First-principles data

| Formula | System | Method | Remark | Gallium character of the conduction band edge [%] | Ec(minority spin) − Ec(majority spin) [eV] |
|---|---|---|---|---|---|
| 4H-SiC (P63mc) with Ga on 1.56% of the C sites (7.6×10²⁰ cm⁻³) | periodic array of neutral dopants, site beside 4 Si (hexagonal), at the undoped r2SCAN lattice, site symmetry 3m, no spin-orbit coupling | DFT (r2SCAN) | not checked against measurements; another form is close in energy, and other methods may prefer it | 1.9 | 0.007 |